First-principles data

We ran PET-OMAD-S (machine-learned potential) on trigonal BaInSiH [P3m1] and found that its lowest optical-branch frequency at the BZ center (negative for an imaginary mode) is 99.54 cm⁻¹.
When stannite-type Ag2ZnSnS4 (-0.5% biaxial strain in the (110) plane) is calculated with PET-OMAD-S (machine-learned potential) (remark: without LO-TO splitting), the highest phonon wavenumber at q = 0 (without LO–TO splitting) is 331 cm⁻¹.